Relaxed structures from a DFT study of these cases:
- C on Si's site with added F near the interface of nitrided SiO2 on the polar faces of 4H-SiC
- C on Si's site near the interface of nitrided SiO2 on the polar faces of 4H-SiC

They can include metastable forms and reference structures, such as a clean host or a free molecule. Learned potentials proposed many of the starting structures, and made any amorphous part.

A periodic cell (C84FH3N13O62Si121, charge -1), relaxed in r2SCAN:
284
Lattice="11.0972 0 0 -0.4268 11.089 0 -0.4669 -0.38 26.8402" pbc="T T T"
C 7.989 0.693 0.537
C 2.024 2.054 0.708
C 3.287 7.288 0.7
C 0.209 7.942 0.702
C 10.122 2.932 0.79
C 6.342 6.513 0.76
N 5.006 1.374 0.913
C 1.212 5.055 0.863
N 8.379 8.78 0.894
N 5.409 9.566 0.858
N 2.45 10.246 0.94
N 10.544 10.963 0.899
N 7.097 3.604 0.967
N 4.193 4.283 0.969
N 9.252 5.819 1.01
Si 9.728 1.128 1.313
Si 6.684 1.895 1.346
Si 5.03 7.855 1.285
Si 1.994 8.55 1.347
Si 10.049 9.283 1.313
Si 7.106 10.001 1.26
Si 1.577 0.32 1.367
Si 3.758 2.585 1.364
Si 0.756 3.327 1.419
Si 8.776 4.13 1.441
Si 5.843 4.772 1.444
Si 2.943 5.512 1.432
Si 8.051 7.07 1.417
Si 4.141 10.757 1.364
Si -0.158 6.243 1.483
C 1.578 0.378 3.25
C 9.683 1.126 3.214
C 6.719 1.842 3.221
C 3.709 2.586 3.249
C 4.997 7.777 3.187
C 1.991 8.501 3.241
C 10.131 9.236 3.225
C 7.132 10.022 3.186
C 4.144 10.731 3.247
C 0.733 3.324 3.272
C 8.834 4.081 3.306
C 5.858 4.822 3.302
C 2.88 5.564 3.292
C -0.119 6.279 3.331
C 7.983 7.051 3.287
Si 6.279 0.135 3.879
Si 3.287 0.868 3.896
Si 0.299 1.602 3.889
Si 8.406 2.345 3.894
Si 5.433 3.068 3.891
Si 2.435 3.821 3.901
Si 10.553 4.548 3.942
Si 7.557 5.32 3.936
Si 4.587 6.07 3.903
Si 1.592 6.787 3.922
Si 9.693 7.534 3.922
Si 6.701 8.292 3.866
Si 3.714 9.005 3.87
Si 0.726 9.749 3.897
Si 8.838 10.482 3.854
C 5.468 3.027 5.741
C 2.378 3.821 5.744
C 6.281 0.121 5.781
C 3.285 0.861 5.78
C 0.292 1.599 5.779
C 8.418 2.341 5.788
C 10.555 4.554 5.832
C 7.57 5.321 5.812
C 4.594 6.11 5.76
C 1.58 6.808 5.805
C 9.694 7.538 5.807
C 6.704 8.281 5.774
C 3.712 9.011 5.777
C 0.731 9.763 5.807
C 8.837 10.476 5.76
Si 1.592 0.412 6.438
Si 9.689 1.105 6.397
Si 6.707 1.845 6.408
Si 3.681 2.59 6.443
Si 0.749 3.305 6.436
Si 8.837 4.077 6.418
Si 5.853 4.809 6.44
Si 2.869 5.57 6.423
Si -0.122 6.298 6.423
Si 7.982 7.045 6.426
Si 4.998 7.79 6.415
Si 2.009 8.527 6.431
Si 10.124 9.263 6.421
Si 7.131 9.992 6.408
Si 4.139 10.732 6.411
F 4.172 4.249 7.131
C 9.672 1.103 8.278
C 6.661 1.876 8.311
C 8.87 4.073 8.293
C -0.13 6.29 8.301
C 7.997 7.062 8.322
C 4.995 7.778 8.319
C 1.996 8.566 8.33
C 10.143 9.286 8.315
C 7.127 9.998 8.306
C 4.144 10.716 8.311
C 1.62 0.551 8.36
C 3.489 2.469 8.413
C 0.865 3.207 8.354
C 5.933 4.842 8.392
C 2.824 5.645 8.351
Si -0.101 -0.06 8.944
Si 7.959 0.639 8.934
C 2.035 2.045 8.917
Si 10.141 2.812 8.876
Si 1.18 5.072 8.918
Si 9.272 5.803 8.936
Si 8.426 8.79 8.943
Si 5.42 9.492 8.946
Si 4.927 1.356 8.955
Si 7.155 3.594 8.959
Si 4.1 4.319 8.967
Si 6.29 6.556 8.969
Si 3.275 7.32 8.976
Si 0.3 8.025 8.955
Si 2.427 10.295 8.961
C 2.017 2.084 10.561
C 10.078 2.835 10.726
C -0.119 -0.091 10.847
C 7.981 0.636 10.837
C 4.989 1.364 10.848
C 1.158 5.114 10.776
C 9.268 5.804 10.844
C 8.416 8.785 10.842
C 7.14 3.593 10.855
C 4.141 4.344 10.885
C 6.276 6.561 10.867
C 3.28 7.29 10.887
C 0.28 8.025 10.869
C 5.413 9.491 10.855
C 2.425 10.241 10.873
Si 0.736 3.328 11.109
Si 9.701 1.148 11.441
Si 6.694 1.874 11.449
Si 3.682 2.605 11.41
Si 8.863 4.064 11.442
Si 7.99 7.054 11.447
Si 1.586 0.418 11.453
Si 5.862 4.828 11.482
Si 2.842 5.551 11.5
Si -0.122 6.282 11.491
Si 4.986 7.763 11.508
Si 1.984 8.509 11.496
Si 10.117 9.287 11.479
Si 7.117 10.004 11.459
Si 4.139 10.732 11.471
C 0.759 3.301 12.845
C 9.722 1.172 13.344
C 6.682 1.883 13.322
C 3.676 2.604 13.346
C 8.001 7.061 13.317
C 8.908 4.05 13.364
C 5.907 4.835 13.407
C 2.825 5.508 13.445
C 4.969 7.729 13.436
C 1.967 8.493 13.387
C 10.111 9.315 13.395
C 7.11 10.011 13.352
C 4.136 10.713 13.364
C 1.593 0.424 13.473
C -0.125 6.253 13.45
Si 0.362 1.835 13.887
Si 8.405 2.361 13.933
Si 2.217 3.733 13.877
Si -0.36 4.373 13.873
Si 7.667 5.33 13.933
Si 3.684 8.989 13.943
Si 6.253 0.161 13.953
Si 3.329 0.891 13.997
Si 5.413 3.127 13.977
Si 9.68 7.583 13.963
Si 6.701 8.266 13.985
Si 8.803 10.556 13.952
Si 4.554 5.968 14.064
Si 1.568 6.737 14.091
Si 0.717 9.754 14.066
C 0.736 3.302 15.174
H 6.72 8.264 15.468
O 3.627 0.973 15.63
O 8.383 2.196 15.578
O 7.96 5.45 15.552
O 3.488 8.958 15.571
O 8.55 10.741 15.593
N 6.294 0.41 15.703
N 5.354 3.105 15.747
O 4.554 5.693 15.713
N 9.511 7.778 15.68
N 0.732 9.449 15.827
N 1.633 6.814 15.877
Si 7.917 0.757 16.199
Si 5.045 1.467 16.291
H 0.709 3.289 16.263
Si 2.129 8.459 16.3
Si 8.995 6.321 16.438
Si 5.01 4.497 16.731
O 10.367 5.45 16.722
Si -0.623 8.786 16.703
Si 0.616 6.273 17.189
O 6.132 5.159 17.717
O 0.03 7.7 17.739
O 7.917 0.869 17.781
O 3.917 3.94 17.842
O 8.233 6.768 17.765
O 2.581 8.455 17.833
O 9.747 9.694 17.834
O 4.898 1.52 17.913
Si 6.881 6.338 18.524
O 1.167 5.672 18.618
O 5.962 7.665 18.691
O 0.3 0.643 18.819
Si 4 2.598 18.759
O 2.517 2.003 18.991
Si 10.015 10.475 19.217
Si 7.627 0.388 19.284
O 6.043 10.331 19.335
Si 2.474 8.865 19.374
O 2.098 10.437 19.421
Si 1.727 0.749 19.585
Si 5.545 8.827 19.743
O 9.017 -0.217 19.803
O 7.436 5.8 19.938
Si 0.684 6.386 20.033
O 3.957 8.767 19.999
O 7.406 1.738 20.142
O 10.141 6.221 20.122
O 1.437 7.845 20.108
O 4.639 2.815 20.221
O -0.374 9.806 20.555
Si 8.806 5.52 20.756
O 8.933 3.891 20.872
O 6.235 8.429 21.144
O 1.391 0.877 21.18
Si 7.923 2.706 21.347
O 1.187 5.658 21.396
Si 5.134 2.616 21.744
Si 0.204 10.668 21.829
O 6.555 3.382 21.916
O 5.442 1.07 22.147
O 8.57 6.139 22.221
O 7.585 10.419 22.152
O 8.661 1.824 22.492
Si 6.6 9.197 22.503
O 10.516 0.015 22.778
O 3.987 3.116 22.751
O 1.268 9.903 22.783
Si 8.963 0.314 23.001
Si 1.29 5.783 23.002
O 5.298 9.802 23.236
O 2.341 6.925 23.444
Si 5.278 0.234 23.526
O 1.835 4.372 23.54
Si 7.728 6.607 23.498
O 7.333 8.161 23.457
O 6.396 5.7 23.665
O -0.101 6.121 23.741
O 3.715 0.231 23.849
Si 3.185 3.658 24.038
Si 2.036 10.36 24.147
O 8.612 -0.009 24.563
O 4.588 7.314 24.679
O 6.139 0.856 24.767
O 4.2 4.677 24.777
Si 5.297 5.86 24.832
O 8.636 6.534 24.81
Si 2.992 7.526 24.79
O 2.583 9.065 24.916
O 1.5 0.131 25.106
O 2.643 2.527 25.058
Si 10.123 6.044 25.107
O -0.058 2.155 25.199
O 8.268 2.35 25.33
Si 7.599 0.85 25.515
O 9.969 4.459 25.451
Si 1.418 1.648 25.68
Si 9.726 2.901 25.819
O 2.526 6.711 26.118
O -0.292 7.139 26.127
O 6.131 5.869 26.205
H 0.788 4.689 26.613

A periodic cell (C84FH3N13O62Si121, charge -3), relaxed in r2SCAN:
284
Lattice="11.0972 0 0 -0.4268 11.089 0 -0.4669 -0.38 26.8402" pbc="T T T"
C 7.973 0.712 0.538
C 2.006 2.075 0.714
C 3.27 7.307 0.71
C 0.194 7.967 0.701
C 10.104 2.953 0.789
C 6.322 6.535 0.766
N 4.985 1.394 0.914
C 1.192 5.078 0.86
N 8.363 8.801 0.889
N 5.39 9.583 0.86
N 2.431 10.268 0.941
N 10.528 10.987 0.897
N 7.073 3.626 0.953
N 4.17 4.303 0.968
N 9.234 5.843 0.996
Si 9.714 1.149 1.328
Si 5.011 7.874 1.305
Si 10.032 9.307 1.323
Si 7.089 10.018 1.274
Si 1.558 0.341 1.388
Si 6.662 1.918 1.355
Si 3.739 2.606 1.385
Si 0.736 3.352 1.432
Si 8.752 4.154 1.442
Si 2.921 5.531 1.449
Si 8.033 7.092 1.424
Si 1.977 8.572 1.358
Si 4.122 10.777 1.381
Si 5.82 4.79 1.452
Si -0.177 6.27 1.486
C 9.667 1.151 3.216
C 6.701 1.863 3.219
C 4.977 7.794 3.195
C 1.973 8.523 3.242
C 10.115 9.262 3.224
C 7.117 10.043 3.186
C 1.559 0.403 3.259
C 3.687 2.607 3.259
C 0.708 3.354 3.272
C 8.805 4.106 3.292
C 5.834 4.839 3.302
C 2.857 5.583 3.299
C -0.139 6.313 3.319
C 7.963 7.073 3.283
C 4.127 10.751 3.254
Si 6.266 0.157 3.889
Si 3.268 0.888 3.921
Si 0.283 1.635 3.915
Si 8.388 2.37 3.903
Si 5.413 3.084 3.91
Si 2.407 3.84 3.929
Si 10.519 4.585 3.939
Si 7.531 5.342 3.942
Si 4.563 6.083 3.92
Si 1.571 6.81 3.936
Si 9.672 7.562 3.929
Si 6.682 8.313 3.877
Si 3.695 9.023 3.886
Si 0.711 9.772 3.918
Si 8.823 10.508 3.866
C 5.452 3.033 5.75
C 6.277 0.138 5.775
C 3.274 0.865 5.792
C 0.281 1.639 5.789
C 8.405 2.367 5.785
C 2.342 3.833 5.759
C 10.504 4.61 5.79
C 7.532 5.347 5.807
C 4.567 6.114 5.771
C 1.558 6.833 5.809
C 9.667 7.577 5.802
C 6.684 8.302 5.774
C 3.7 9.019 5.776
C 0.72 9.785 5.814
C 8.826 10.504 5.76
Si 9.687 1.137 6.411
Si 6.701 1.859 6.426
Si 8.807 4.112 6.419
Si 2.835 5.577 6.441
Si -0.153 6.335 6.427
Si 7.961 7.067 6.43
Si 4.98 7.798 6.427
Si 10.115 9.297 6.435
Si 7.124 10.011 6.416
Si 4.141 10.735 6.423
Si 1.578 0.438 6.475
Si 3.648 2.584 6.489
Si 0.689 3.372 6.485
Si 5.822 4.814 6.456
Si 2 8.549 6.469
F 4.138 4.218 7.14
C 9.682 1.142 8.28
C 6.693 1.866 8.319
C 0.598 3.496 8.285
C 8.775 4.119 8.284
C -0.17 6.4 8.296
C 7.973 7.082 8.321
C 4.993 7.771 8.324
C 10.141 9.335 8.323
C 7.142 10.006 8.309
C 4.199 10.692 8.29
C 1.635 0.476 8.353
C 3.557 2.425 8.433
C 5.876 4.839 8.407
C 2.795 5.641 8.353
C 2.025 8.581 8.353
Si 10.094 2.899 8.835
Si -0.07 -0.014 8.941
Si 7.988 0.654 8.927
Si 7.116 3.598 8.948
Si 1.098 5.131 8.873
Si 9.255 5.83 8.916
Si 0.314 8.085 8.946
Si 8.437 8.804 8.939
Si 5.436 9.483 8.937
Si 4.95 1.32 8.966
Si 4.042 4.276 8.976
Si 6.272 6.547 8.966
Si 3.261 7.314 8.969
Si 2.48 10.398 9.012
C 2.601 1.445 9.192
C 2.146 1.947 10.582
C 10.085 2.829 10.694
C 1.163 5.111 10.745
C 8.009 0.623 10.838
C 9.274 5.801 10.831
C 8.433 8.776 10.844
C -0.087 -0.092 10.859
C 5.04 1.334 10.867
Si 0.808 3.264 10.939
C 7.147 3.581 10.851
C 4.14 4.306 10.9
C 6.284 6.544 10.869
C 3.296 7.265 10.89
C 0.295 8.024 10.871
C 5.436 9.472 10.858
C 2.452 10.19 10.919
Si 9.728 1.149 11.415
Si 6.726 1.857 11.447
Si 3.732 2.554 11.447
Si 8.883 4.051 11.408
Si 8.002 7.042 11.434
Si 1.633 0.364 11.507
Si 5.865 4.806 11.47
Si 2.842 5.528 11.472
Si -0.106 6.268 11.456
Si 4.997 7.745 11.499
Si 2.003 8.478 11.503
Si 10.14 9.284 11.47
Si 7.138 9.994 11.451
Si 4.16 10.709 11.479
C 0.812 3.252 12.732
C 9.749 1.157 13.331
C 6.716 1.865 13.332
C 8.932 4.034 13.339
C 8.02 7.042 13.313
C 3.718 2.576 13.38
C 5.927 4.813 13.406
C 2.842 5.483 13.432
C -0.106 6.228 13.429
C 4.989 7.707 13.439
C 1.985 8.456 13.411
C 10.134 9.293 13.402
C 7.136 9.994 13.357
C 4.164 10.687 13.389
C 1.618 0.385 13.519
Si 0.393 1.818 13.832
Si 2.237 3.703 13.819
Si -0.321 4.337 13.778
Si 8.442 2.349 13.918
Si 7.69 5.307 13.912
Si 9.703 7.554 13.946
Si 8.833 10.543 13.942
Si 6.282 0.142 13.954
Si 3.356 0.864 14.02
Si 5.446 3.106 13.981
Si 4.569 5.943 14.046
Si 6.722 8.247 13.977
Si 3.705 8.96 13.95
Si 1.583 6.699 14.078
Si 0.738 9.723 14.079
C 0.752 3.294 15.091
O 7.969 5.418 15.545
H 6.746 8.242 15.463
O 8.424 2.193 15.573
O 3.511 8.914 15.587
O 8.587 10.732 15.594
N 6.332 0.397 15.716
O 3.661 0.949 15.661
O 4.566 5.674 15.708
N 9.539 7.737 15.678
N 5.396 3.088 15.764
N 1.637 6.765 15.884
N 0.751 9.408 15.851
Si 7.957 0.755 16.184
H 0.708 3.295 16.18
Si 5.084 1.451 16.296
Si 2.145 8.408 16.291
Si 9.008 6.283 16.423
Si 5.02 4.48 16.718
O 10.368 5.407 16.747
Si -0.605 8.742 16.705
Si 0.62 6.234 17.188
O 6.12 5.151 17.733
O 7.96 0.874 17.775
O 3.918 3.923 17.832
O 8.239 6.742 17.752
O 0.034 7.658 17.757
O 2.594 8.394 17.834
O 9.756 9.65 17.843
O 4.931 1.51 17.926
Si 6.883 6.337 18.507
O 1.167 5.641 18.634
Si 4.005 2.581 18.74
O 5.971 7.673 18.677
O 0.287 0.626 18.814
O 2.521 1.973 18.96
Si 10.01 10.45 19.211
Si 7.636 0.387 19.262
O 6.043 10.339 19.313
Si 2.477 8.839 19.357
O 2.084 10.409 19.388
Si 1.726 0.725 19.558
Si 5.549 8.834 19.723
O 9.012 -0.242 19.801
O 7.427 5.82 19.938
Si 0.679 6.378 20.029
O 3.961 8.772 19.991
O 7.409 1.731 20.134
O 10.134 6.225 20.128
O 1.444 7.832 20.116
O 4.61 2.809 20.219
O -0.378 9.798 20.56
Si 8.794 5.528 20.752
O 8.916 3.896 20.86
O 6.24 8.447 21.127
O 1.404 0.865 21.157
Si 7.908 2.709 21.335
O 1.169 5.655 21.402
Si 5.113 2.619 21.738
Si 0.2 10.675 21.822
O 6.536 3.386 21.895
O 5.43 1.077 22.143
O 8.556 6.135 22.221
O 7.583 10.431 22.155
O 8.643 1.838 22.489
Si 6.596 9.207 22.492
O 3.973 3.124 22.749
O 10.51 0.047 22.759
O 1.254 9.915 22.79
Si 8.956 0.331 23.006
Si 1.268 5.792 23.008
O 5.289 9.809 23.22
O 2.31 6.942 23.445
O 7.323 8.165 23.441
Si 5.273 0.239 23.525
O 1.824 4.383 23.542
Si 7.716 6.61 23.498
O 6.384 5.706 23.664
O -0.124 6.127 23.739
O 3.709 0.237 23.845
Si 3.171 3.665 24.042
Si 2.024 10.376 24.154
O 8.61 0.004 24.564
O 4.568 7.323 24.637
O 6.14 0.859 24.756
O 4.19 4.686 24.767
Si 5.28 5.876 24.831
O 8.622 6.549 24.808
Si 2.976 7.537 24.791
O 2.572 9.078 24.913
O 1.487 0.151 25.101
O 2.629 2.532 25.052
Si 10.108 6.057 25.118
O -0.069 2.172 25.197
O 8.261 2.359 25.319
O 9.95 4.469 25.438
Si 7.594 0.86 25.528
Si 1.402 1.664 25.697
Si 9.713 2.913 25.828
O 2.529 6.723 26.117
O -0.304 7.163 26.116
O 6.104 5.905 26.202
H 0.777 4.711 26.611

A periodic cell (C84FH3N13O62Si121, charge +1), relaxed in HSE06:
284
Lattice="11.0972 0 0 -0.4268 11.089 0 -0.4669 -0.38 26.8402" pbc="T T T"
C 7.965 0.663 0.548
C 2.02 2.023 0.726
C 3.275 7.25 0.71
C 0.192 7.898 0.703
C 10.118 2.901 0.82
C 6.325 6.475 0.776
C 1.204 5.019 0.896
N 8.355 8.742 0.911
N 5.386 9.524 0.892
N 10.527 10.924 0.907
N 4.99 1.339 0.956
N 7.089 3.571 1.018
N 4.185 4.245 1.013
N 9.237 5.781 1.05
N 2.439 10.201 0.954
Si 9.705 1.09 1.3
Si 5.012 7.812 1.304
Si 1.98 8.505 1.346
Si 10.029 9.241 1.302
Si 7.083 9.966 1.262
Si 1.565 0.278 1.351
Si 6.666 1.864 1.372
Si 3.745 2.551 1.387
Si 0.755 3.291 1.441
Si 8.032 7.033 1.427
Si 4.122 10.717 1.378
Si 8.772 4.095 1.468
Si 5.833 4.737 1.471
Si 2.935 5.475 1.453
Si -0.173 6.201 1.503
C 1.563 0.326 3.239
C 9.645 1.083 3.194
C 4.975 7.732 3.222
C 1.98 8.451 3.243
C 10.105 9.187 3.214
C 7.102 9.986 3.192
C 6.686 1.82 3.268
C 3.693 2.554 3.288
C 0.737 3.28 3.311
C 8.833 4.045 3.343
C 5.844 4.785 3.343
C 2.869 5.519 3.329
C 7.962 7.011 3.303
C 4.121 10.696 3.268
C -0.131 6.229 3.365
Si 0.261 1.539 3.83
Si 8.811 10.436 3.831
Si 6.256 0.103 3.885
Si 3.263 0.834 3.893
Si 8.386 2.31 3.896
Si 5.399 3.048 3.932
Si 2.435 3.784 3.942
Si 7.551 5.282 3.95
Si 4.571 6.024 3.928
Si 1.58 6.747 3.928
Si 9.674 7.487 3.917
Si 6.682 8.256 3.868
Si 3.693 8.97 3.873
Si 0.701 9.687 3.856
Si 10.558 4.492 3.983
C 0.236 1.485 5.678
C 8.796 10.418 5.734
C 6.252 0.111 5.789
C 3.249 0.845 5.799
C 8.388 2.312 5.788
C 5.39 3.055 5.842
C 2.434 3.796 5.849
C 7.562 5.273 5.834
C 4.569 6.032 5.819
C 1.586 6.766 5.823
C 9.676 7.48 5.803
C 6.678 8.242 5.778
C 3.696 8.984 5.785
C 0.699 9.672 5.753
C 10.611 4.459 5.903
Si 1.527 0.307 6.314
Si 9.637 1.041 6.353
Si 6.685 1.833 6.421
Si 0.808 3.071 6.44
Si 8.858 4.03 6.428
Si 5.844 4.792 6.436
Si 2.863 5.548 6.433
Si -0.118 6.269 6.433
Si 7.966 7.01 6.423
Si 4.981 7.765 6.418
Si 1.993 8.5 6.418
Si 10.086 9.217 6.392
Si 7.096 9.961 6.4
Si 4.118 10.717 6.408
Si 3.676 2.561 6.465
C 1.409 0.478 8.183
C 9.576 1.026 8.233
C 1.077 2.079 8.23
C 6.672 1.878 8.311
C 8.929 4.039 8.297
C 5.847 4.808 8.327
C 2.91 5.658 8.322
C -0.148 6.485 8.307
C 7.974 7.024 8.318
C 4.999 7.809 8.311
C 1.981 8.613 8.322
C 10.059 9.29 8.286
C 7.082 9.983 8.297
C 4.11 10.779 8.308
C 3.594 2.59 8.413
F 0.643 4.18 8.415
Si 10.88 -0.106 8.911
Si 7.92 0.612 8.926
Si 10.166 2.635 8.856
Si 7.174 3.59 8.94
Si 9.298 5.814 8.941
Si 8.377 8.771 8.936
Si 5.395 9.523 8.947
Si 2.388 10.36 8.928
Si 4.987 1.395 8.974
Si 4.136 4.38 9.005
Si 1.235 5.548 9.019
Si 6.266 6.556 8.952
Si 3.316 7.39 8.967
Si 0.254 8.156 8.955
C 2.276 2.232 9.054
C 2.136 2.171 10.549
C 10.135 2.858 10.679
C -0.106 -0.047 10.808
C 8 0.667 10.821
C 5.021 1.407 10.847
C 7.163 3.631 10.828
C 1.199 5.228 10.794
C 9.296 5.839 10.837
C 6.287 6.587 10.843
C 8.419 8.818 10.827
C 5.417 9.53 10.843
C 2.425 10.311 10.831
C 4.17 4.398 10.886
C 3.294 7.347 10.869
C 0.282 8.092 10.861
Si 0.773 3.407 11.064
Si 1.594 0.465 11.436
Si 9.722 1.181 11.427
Si 6.728 1.911 11.446
Si 8.896 4.096 11.413
Si 8.005 7.087 11.435
Si 3.756 2.659 11.458
Si 5.9 4.868 11.491
Si 2.882 5.623 11.535
Si -0.119 6.359 11.519
Si 5.005 7.803 11.505
Si 1.988 8.57 11.48
Si 10.117 9.336 11.477
Si 7.126 10.039 11.454
Si 4.15 10.774 11.46
C 0.801 3.365 12.793
C 9.748 1.217 13.316
C 6.708 1.928 13.306
C 3.71 2.658 13.35
C 8.94 4.084 13.326
C 8.019 7.102 13.294
C 7.123 10.053 13.334
C 4.15 10.757 13.339
C 1.612 0.481 13.427
C 5.937 4.875 13.398
C 2.854 5.56 13.445
C -0.108 6.306 13.444
C 4.987 7.768 13.421
C 1.983 8.543 13.358
C 10.122 9.366 13.376
Si 0.384 1.891 13.837
Si -0.336 4.424 13.84
Si 6.27 0.206 13.941
Si 8.431 2.401 13.918
Si 2.243 3.785 13.858
Si 7.703 5.371 13.914
Si 3.699 9.032 13.928
Si 8.814 10.604 13.94
Si 3.352 0.937 13.98
Si 5.449 3.17 13.99
Si 9.691 7.634 13.959
Si 6.721 8.308 13.971
Si 0.731 9.798 14.046
Si 4.584 6.008 14.073
Si 1.588 6.792 14.091
C 0.755 3.344 15.116
H 6.739 8.301 15.45
O 8.01 5.485 15.518
O 3.495 9.003 15.544
O 3.641 1.015 15.601
O 8.406 2.235 15.552
O 8.557 10.793 15.565
N 6.306 0.459 15.676
N 5.376 3.141 15.742
O 4.576 5.713 15.703
N 9.519 7.829 15.662
N 0.745 9.491 15.788
N 1.655 6.864 15.858
Si 7.927 0.804 16.187
H 0.718 3.318 16.201
Si 5.055 1.504 16.283
Si 2.139 8.509 16.287
Si 9.026 6.361 16.424
Si 5.034 4.527 16.742
O 10.405 5.497 16.672
Si -0.606 8.835 16.686
Si 0.638 6.319 17.178
O 6.163 5.194 17.697
O 8.256 6.792 17.742
O 0.048 7.745 17.704
O 7.912 0.909 17.762
O 3.947 3.963 17.843
O 2.581 8.514 17.812
O 9.789 9.752 17.809
O 4.897 1.546 17.893
Si 6.911 6.367 18.519
O 1.174 5.71 18.599
O 5.991 7.689 18.679
O 0.311 0.688 18.826
Si 4.009 2.616 18.762
O 2.527 2.025 18.979
Si 10.032 10.516 19.212
Si 7.631 0.405 19.265
O 6.051 10.35 19.3
Si 2.481 8.896 19.365
O 2.102 10.464 19.42
Si 1.738 0.778 19.592
Si 5.558 8.85 19.725
O 9.019 -0.209 19.766
O 7.47 5.82 19.921
Si 0.699 6.406 20.032
O 3.969 8.784 19.964
O 7.413 1.742 20.136
O 10.162 6.221 20.126
O 1.444 7.868 20.081
O 4.644 2.811 20.222
O -0.367 9.85 20.551
Si 8.825 5.517 20.753
O 8.936 3.889 20.858
O 6.236 8.462 21.129
O 1.41 0.902 21.185
Si 7.926 2.71 21.34
O 1.209 5.687 21.394
Si 5.14 2.612 21.745
Si 0.212 10.701 21.83
O 6.557 3.382 21.906
O 5.444 1.07 22.158
O 8.573 6.113 22.223
O 7.624 10.411 22.15
O 8.649 1.831 22.496
Si 6.624 9.201 22.493
O 10.53 0.057 22.782
O 3.999 3.106 22.758
O 1.262 9.922 22.789
Si 8.973 0.326 22.999
Si 1.3 5.768 23.001
O 5.335 9.808 23.246
O 7.345 8.146 23.434
Si 5.285 0.227 23.529
O 1.841 4.349 23.514
Si 7.733 6.596 23.494
O 2.348 6.898 23.472
O 6.4 5.699 23.694
O -0.087 6.088 23.757
O 3.728 0.2 23.869
Si 3.186 3.648 24.031
Si 2.037 10.347 24.152
O 8.611 0.004 24.562
O 4.585 7.303 24.726
O 6.13 0.855 24.782
O 4.19 4.67 24.781
Si 5.291 5.847 24.846
O 8.645 6.524 24.808
Si 2.989 7.51 24.81
O 2.555 9.041 24.926
O 1.516 0.123 25.128
O 2.638 2.533 25.072
Si 10.124 6.021 25.106
O -0.058 2.146 25.235
O 8.262 2.344 25.375
Si 7.588 0.844 25.511
O 9.965 4.448 25.494
Si 1.424 1.641 25.683
Si 9.725 2.888 25.841
O 2.528 6.696 26.148
O 6.099 5.827 26.24
O -0.299 7.093 26.157
H 0.774 4.657 26.647
